Calculated properties

Within HSE06 + SOC, p-type conduction in cubic vacancy-ordered double perovskite rubidium hexaiodostannate(IV) is found to have a Seebeck coefficient S at T = 300 K and doping concentration 1e+18 cm⁻³ of 524 uV/K, a Seebeck coefficient S at T = 300 K and doping concentration 1e+19 cm⁻³ of 328 uV/K, a Seebeck coefficient S at T = 300 K and doping concentration 1e+20 cm⁻³ of 151 uV/K and a Seebeck coefficient S at T = 300 K and doping concentration 1e+21 cm⁻³ of 63 uV/K.